- sulphur [P2/c], without spin polarization: r2SCAN+rVV10 formation energy per atom 0.03 eV/atom [measured: S (monoclinic, P21/c): formation enthalpy 0.3 kJ/mol (298 K, calorimetry)]
- BeMnHfSc [F-43m]: r2SCAN meta-GGA net magnetization 0.59 Bohr magnetons per atom
- TiGaSbO6 [P-31m]: r2SCAN+rVV10 density ρ 6.02 g/cc, energy above the lowest-energy combination of other phases 78 meV atom⁻¹, E_coh per atom 5.39 eV/atom
- Fe10Zn6S21 [P1]: r2SCAN meta-GGA formation energy per atom -0.63 eV/atom
- Au3Ni2Y [P6/mmm]: r2SCAN meta-GGA volume 17.5 Å3/atom
- SrFeSi2O6 [P21/c]: r2SCAN+U calculated VBM–CBM gap 3.30 eV
- LiAl(SeO4)2 [C2/m], (001) surface: r2SCAN meta-GGA (remark: may be polar) surface energy γ 0.98 J m⁻²
- NbMnO3 [P-1]: r2SCAN+U bulk modulus B_0 163 GPa